DFT results

HSE06 hybrid DFT gives K$_\text{i}$ in alpha-quartz O$_{2}$Si (charge 0, spin 1/2, about C1 symmetry, nucleus: O with 2 Si at 1.58 to 1.68 Å, 1.68 Å from the atom with the most spin) (remark: this charge is never the stable one) a ¹⁷O hyperfine coupling (A$_{xx}$ + A$_{yy}$ + A$_{zz}$)/3 of -136 MHz, an anisotropic ¹⁷O hyperfine coupling constant b (A∥ = a + 2b) of -14.3 MHz, a ¹⁷O C$_{Q}$ of -4.34 MHz, an EFG asymmetry parameter η of 0.55, a Voronoi spin population of the atom of 0.105 electrons and a s contribution to the site's PAW-sphere spin magnetisation of 0.015 electrons.
r2SCAN on HSE06 geometries predicts that the B$_\text{C}$–Mg$_\text{C}$ complex in diamond (C) (charge +1, spin 1, about C3v symmetry, nucleus: C with 4 C at 1.53 to 1.54 Å, 3.74 Å from the atom with the most spin, mean of 6 alike) (remark: in a test radical the isotropic part was over 25% off the all-electron value) has a ¹³C Fermi contact term a of 2.57 MHz and an anisotropic ¹³C HFC A$_{aniso}$ (A∥ = A$_{iso}$ + 2A_aniso) of 0.84 MHz.
collision-limit rate theory on PW6B95-D3(BJ)//ωB97X-D3(BJ) gives the gas-phase protonolysis of Co(acac)2 with CH$_{3}$OH, forming Co(CH$_{3}$O)(acac) and enol Hacac (Hacac: acetylacetone (enol), acac: acetylacetonate) (remark: the same calculation in ωB97M-V missed its lab check on rates; no saddle was found, and the real rate may be far lower) a base-10 logarithm of an upper limit to the limiting high-pressure rate constant k$_{∞}$ in cm³ molecule⁻¹ s⁻¹ at 100 °C of -24.1, a base-10 logarithm of an upper limit to the limiting high-pressure rate constant k$_{∞}$ in cm³ molecule⁻¹ s⁻¹ at 200 °C of -20.5, a base-10 logarithm of an upper limit to the limiting high-pressure rate constant k$_{∞}$ in cm³ molecule⁻¹ s⁻¹ at 300 °C of -18.2 and a base-10 logarithm of an upper limit to the limiting high-pressure rate constant k$_{∞}$ in cm³ molecule⁻¹ s⁻¹ at 400 °C of -16.5.
r2SCAN with HSE06 band edges gives Ce$_\text{Ga}$ in ordered Ga$_{0.25}$Al$_{0.75}$P in P$\bar{4}$3m, No. 215 (an ordered alloy, in the growth that favours it most, with chemical potentials relative to the elements of -2.51 eV for Ce and 0 eV for Ga) (remark: not converged with the cell's size; not checked against measurements) a formation energy in the +1 charge state with the Fermi level at the valence band maximum of 2.17 eV, a formation energy in the 0 charge state with the Fermi level at the valence band maximum of 2.74 eV, a formation energy in the -1 charge state with the Fermi level at the valence band maximum of 5.40 eV and a defect formation energy at mid-gap of 2.74 eV.
RPBE//r2SCAN+rVV10 gives the reaction HI(g) → I(surface) + 1/2 H2(g) on Si(111)(2×2) + 1.3 I/nm², adsorbed on the bare adatom–rest-atom surface (1.53 nm² cell) (remark: r2SCAN+rVV10 missed its lab check on metals; a rebuilt layer, which a real surface needn't reach) a mean differential reaction energy over the range from zero to this coverage of -1.54 eV.
HISS gives tungsten substituting for gallium together with added hydrogen near the amorphous SiO$_{2}$/amorphous InGaZnO$_{4}$ interface (0.3 Å into the amorphous InGaZnO4 from interface 1) (remark: one site in one model; the passivant doesn't stay bonded at the defect; an unsure charge correction; its depth differs with its charge; not checked against measurements) a (+4/+3) charge transition level above the VBM of amorphous InGaZnO$_{4}$ of 1.96 eV.
DFT (PBEsol) predicts that the Σ9 (771)/(-5-57)[1-10] asymmetric tilt grain boundary in rock-salt MgO (remark: from thin grains and few k-points, so it can be tenths of an eV off; the two grains' band edges are offset, which narrows the gap) has a topmost occupied level with respect to the bulk VBM of 0.96 eV and a lowest unoccupied level relative to the bulk conduction band minimum of -0.93 eV.
HSE06 hybrid DFT predicts that Mo$_\text{Al}$ in 2H-AlN (charge -1, spin 2, about C1 symmetry, nucleus: Al with 4 N at 1.82 to 1.91 Å, 3.11 Å from the atom with the most spin) (remark: the isotropic part lacks core polarization) has a ²⁷Al Fermi contact coupling A$_{iso}$ of 6.03 MHz and an axial part b of the aluminum-27 hyperfine interaction (A∥ = A$_{iso}$ + 2b) of -0.58 MHz.
PBE0-D3(BJ)/SMD//B3LYP-D4 gives aqueous-phase scission of the tin–oxygen bond in Sn(OH)-OSnOH (a molecular model for SnO) by the HF$_{2}$⁻ ion (3 further explicit waters, etchant at 1 mol/L, a path on which the metal first binds the new group) (remark: this method missed its lab check; no saddle was found, so a constrained structure stands in for it; includes the metal's uptake of water; the metal may hold too few waters; forms with a further bridge, which can be much lower, were left out) a Gibbs free energy change from the isolated reactants to transition state 3 (tin–oxygen bond scission) at 25 °C of -77.9 kJ mol⁻¹.
rev-vdW-DF2 gives an ordered monolayer of the carboxylic acid C12H25NO2 (R-COOH → RCOO* + H*, R = 11-aminoundecyl, H* on a surface anion) on pristine m-HfO$_{2}$(001) (3.79 molecules per nm², 1 per cell) (remark: this kind of calculation missed its lab check; such tilts were far too large; includes a rearrangement of the surface) a tail-group tilt (from surface normal) of 49 °.
r2SCAN ΔSCF on r2SCAN+rVV10 geometries predicts that an I atom (in I2Si; bonded to Si, and to Co of the surface) of reacted SiI4 (split into I2Si (on Co and Si) and 2 × I (on Co and Si)) on bare CoSi2(111), ending in a Si-Co-Si trilayer (coverage 0.91 per nm²) (remark: its lab check passed, but had no case like this; other products may be lower) has an I 3d5/2 binding energy (referenced to the Fermi level, calibrated to one measured line) of 620.02 eV.
r2SCAN-D4//ωB97X-D3(BJ) predicts that the gas-phase conversion of NbF$_{2}$I$_{3}$ to NbFI$_{4}$ via protonolysis by HI with release of HF (remark: the same calculation in ωB97M-V missed its lab check on activation energies; the saddle lies below the separated products) has a ΔH‡ (298 K, singlet path, vs. separated reactants) of 48.2 kJ mol⁻¹.
B3LYP-D4/C-PCM gives the first intermediate in the aqueous cleavage of the Si-O bond of Si(CH3)F2-OSiH3 (a cluster model of a low-k organosilicate) by acid hydrolysis with H3O⁺ (3 further explicit waters, etchant at 1 mol/L, associative path; at this point: adduct) a Si–O distance to the leaving group of 1.679 Å.
r2SCAN+rVV10 gives a shorted capacitor of tetragonal (P42/nmc) Hf0.5Zr0.5O2 (100) between RuAl(110) electrodes (8 cation planes thick, ordered alloy, clamped to the polar phase's lattice, pseudocubic indices, fourfold axis in the plane along the polar phase's long axis, CsCl-type RuAl strained to fit the film, abrupt single-domain model, planes counted from an interface, mean of both sides) (remark: not checked against measurements) a N(E$_{F}$) in cation plane 1 of 0.0855 per eV per cation, a N(E$_{F}$) in cation plane 2 of 0.00515 per eV per cation, a N(E$_{F}$) in cation plane 3 of 0.000355 per eV per cation and a N(E$_{F}$) in cation plane 4 of 3.5e-05 per eV per cation.
RPBE//rev-vdW-DF2 gives CH$_{3}$N(ads) → CH$_{3}$(ads) + N(ads) on Al/Cu-terminated η2-CuAl(001) in the b < c < a axis setting (remark: not checked against measurements) a reaction energy relative to isolated adsorbed species, without coadsorbate interactions of -0.17 eV.
PBEsol on rescaled r2SCAN geometries gives an isolated 0.98 nm thick (0001) slab of NTa$_{2}$ in P$\bar{3}$m1, No. 164 (6 atomic layers, both faces Ta-terminated and cut 1.26 Å above the next N layer) (remark: not checked against measurements) an E − E$_{bulk}$ per atom at 0 K of 0.546 eV per atom and an excess energy normalized by the nominal surface area at 0 K of 3.23 J/m^2.